{"formula": "L21 AlNbNi2", "xc": "r2SCAN", "cohesion energy [eV/atom]": 5.28}